Calculated properties

Zn3STe2 (P3m1), -0.5% uniaxial strain along [1-100] | Stillinger-Weber (force field) | strain energy: 0.207 meV per atom | tension-positive uniaxial stress: -0.519 GPa
Ga2SeS (Cm), -3% uniaxial strain along [100], other dimensions held | rev-vdW-DF2 (remark: doubtful: it relaxed to a cell whose proportions differ from the given one's by over 8%) | strain energy: 8.087 meV per atom | tension-positive uniaxial stress: -3.573 GPa